Computed values

The metal atom (of those within 4 Å) whose 1s level changes most at interstitial H (charge +1) in a-InGaZnO4 model prepared by cooling at 3 K/ps was studied in DFT-r2SCAN (remark: such values missed their lab check, which had only other elements; a learned potential made the glass; some sites include a lasting rearrangement of the glass), where its 18-site mean of the magnitude of C_Q = eQV_zz/h for In-115 where the atom in question is In equals 255 MHz, its ¹¹⁵In C_Q magnitude (min. of 18 In sites) equals 139 MHz, its largest ¹¹⁵In NMR quadrupolar coupling magnitude C_Q among 18 sites where the atom in question is indium equals 359 MHz, its 1σ spread in the magnitude of C_Q(¹¹⁵In) across 18 In sites equals 60 MHz, its mean absolute nuclear quadrupole coupling constant C_Q of indium-115 across the 9 sites with 5 bonded oxygen neighbours equals 277 MHz and its mean absolute nuclear quadrupole coupling constant C_Q of indium-115 across the 9 sites with 6 bonded oxygen neighbours equals 232 MHz.

The nearest metal to an H on metal at an O vacancy holding one H (charge -1; with two electrons trapped on metals) in In2O3 in the amorphous phase was studied in DFT-r2SCAN (remark: such values missed their lab check, which had only other elements; a learned potential made the glass; most sites may ionize in a larger cell; some sites aren't minima in HSE06; some sites include a lasting rearrangement of the glass; most sites are probably less stable than at charge +1), where its 9-site mean of the magnitude of C_Q = eQV_zz/h for In-115 where the atom in question is In equals 286 MHz, its ¹¹⁵In C_Q magnitude (min. of 9 In sites) equals 139 MHz, its largest ¹¹⁵In NMR quadrupolar coupling magnitude C_Q among 9 sites where the atom in question is indium equals 442 MHz, its 1σ spread in the magnitude of C_Q(¹¹⁵In) across 9 In sites equals 99 MHz, its ¹¹⁵In NQCC magnitude abs(C_Q), averaged over the 4 sites where it is bonded to 4 O and 1 H equals 309 MHz and its ¹¹⁵In NQCC magnitude abs(C_Q), averaged over the 4 sites where it is bonded to 5 O and 1 H equals 283 MHz.